DFT results

crystal  space group  method  result
Cr3Cs2Se4  Fmm2  DFT (PBE)  formation energy per atom -0.69 eV per atom
RbAuC2  P4/mmm  r2SCAN meta-GGA  average volume per atom 26.2 Å³ per atom
LiPbF3  Pm-3m  r2SCAN meta-GGA  calculated electronic band gap 4.46 eV
Gd2CCl2  P3m1  r2SCAN+rVV10  max. atomic moment 6.97 Bohr magnetons; magnetization 0.00 T; energy change from FM to the most stable non-FM ordering -2 meV per magnetic atom